First-principles data

LiMo2Ga3(110) slab (P4_132, cubic), slab: large | r²SCAN | adsorption energy of C by r2SCAN: 1.76 eV | adsorption energy of O by r2SCAN: -1.21 eV | adsorption energy of C less that of O by r2SCAN: 2.96 eV
W3Te2Se4 (Cm, monoclinic), pair: Se Te | PET-MAD, in a cluster expansion on structures that the potential relaxed and DFT didn't | disordering temperature by a learned potential's cluster expansion: 70 K | temperature of full disorder by a learned potential's cluster expansion: 80 K | share of antisites at 1000 K by a learned potential's cluster expansion: 66.7 % | ordering energy by a learned potential's cluster expansion: 4 meV per atom